{"formula": "baddeleyite-type hafnium(IV) oxide", "case": "(Liᵢ + Sc_Hf) complex, charge +1, spin 1/2, about C1 symmetry, nucleus: Hf with 7 O at 2.04 to 2.21 Å, 2.21 Å from the atom with the most spin", "xc": "r2SCAN on HSE06 geometries", "remark": "the isotropic part lacks core polarization", "isotropic ¹⁷⁷Hf hyperfine coupling a [MHz]": -13.0, "axial ¹⁷⁷Hf hyperfine coupling b (A∥ = a + 2b) [MHz]": -0.37}